Computed values

## ditungsten carbide (space group P-31m), interstitial hydrogen atom, most favorable position, H surrounded by 6 W and 2 C atoms
r2SCAN meta-GGA results
shortest H-W distance: 2.12 Å
shortest H-C distance: 2.42 Å
distance of H from the nearest ideal W site: 2.11 Å